Computed values

Task: estimate the LDA result for ordered SnS1.75Se0.25 (P3m1) (+2.4% biaxial strain parallel to (0001)).
Answer: theoretical bandgap 0.67 eV

Q: What does HSE06@PBE give for SnSi2O6 (C2/c) (-1% biaxial strain parallel to (100))?
A: The theoretical bandgap is 5.18 eV.